DFT results

Ga3B4P7 [I-4m2], at 6 GPa / DFT-HSE06 / computed energy gap: 0.99 eV
Ca3BaS4 [Cmmm, No. 65], +4.5% shear strain between [001] and [100] / DFT-PBEsol / computed energy gap: 1.95 eV
In3AlAs3Sb [Pmm2], at 2 GPa / DFT-HSE06 / computed energy gap: 0.64 eV
Au2BrI [P-421m, No. 113] / LDA (VWN) / computed energy gap: 1.37 eV
SrNiZnGa [R3m], on the lattice of SrAgZnGa / DFT-HSE06 / computed energy gap: 0.00 eV
SnLi2MgTe4 [I-4, No. 82], at 2 GPa / DD-r2SCANH / computed energy gap: 2.31 eV
LiAu3Hf2 [P4mm, No. 99], on the lattice of Hf2Au3Cu / AM05 / computed energy gap: 0.00 eV
CrZrGe [I4/mmm, No. 139] / HISS / computed energy gap: 0.00 eV
Sc2TiGeN [P4/mmm] / DFT-HSE06 / computed energy gap: 0.00 eV
SnLi2SSe2 [Imm2, No. 44] / DFT-r2SCAN / computed energy gap: 1.13 eV
PbAt2 [P63mc] / CAM-B3LYP / computed energy gap: 4.53 eV
ZnSeSC2O6F6 [R3, No. 146] / r2SCAN+D3(BJ) / computed energy gap: 4.58 eV
2H-TaSe2, +2.25% shear strain between [1-100] and [0001] / N12 / computed energy gap: 0.00 eV; vs experiment: unstrained TaSe2 (2H, P63/mmc): band gap 0 eV (a metal, no gap)
MnSnBa2O6 [Fm-3m, No. 225] / HISS (remark: not the ground state) / computed energy gap: 2.10 eV
Sc3LuO6 [R3, No. 146], on the lattice of LaSc3O6 / DFT-HSE06 / computed energy gap: 5.93 eV
hexagonal WC, +6.75% shear strain between [0001] and [11-20] / DFT-HSE06 / computed energy gap: 0.00 eV; vs experiment: unstrained WC (P-6m2): band gap 0 eV (a metal, no gap)
LuSc2Ga2N5 [R-3m] / DFT (LDA) / computed energy gap: 0.80 eV
Cu4TeSe5 [I4/m, No. 87] / WC / computed energy gap: 0.00 eV
Rb2SeBr4 [I4/mmm, No. 139], +2% biaxial strain in the (110) plane / DD-RSH-CAM / computed energy gap: 4.39 eV
Al2Ru3Mo [Cmmm, No. 65] / HSEsol / computed energy gap: 0.00 eV
Bi3Rb3Te2SSe3 [Cm, No. 8] / DFT-PBEsol / computed energy gap: 0.99 eV
Rh2SrAs2 [I4/mmm, No. 139], +2.4% uniaxial strain along [001] / AM05 / computed energy gap: 0.00 eV
AgZnAsO4 [I-4], +1.5% biaxial strain in the (001) plane, other dimensions held / DFT-PBEsol (remark: doubtful: two programs disagree under PBEsol) / computed energy gap: 0.88 eV
AsNO [I212121], on the lattice of PNO / DFT-r2SCAN / computed energy gap: 3.10 eV